First-principles data

Compound & System & Method & Ir-Ir bond length (min) [Å] & Maximum Ir–Ir bond length [Å] & Bond length between surface Ir and adsorbate N [Å] \\
\hline
bare Ir(111) surface & surface Ir atom (bonded to 9 Ir, and to N of the adsorbate; 0.1 Å above the adsorbate-free surface's top heavy atom) beside intact adsorbed aniline, coverage 0.98 per nm² & r²SCAN+rVV10 & 2.69 & 2.77 & 2.20 \\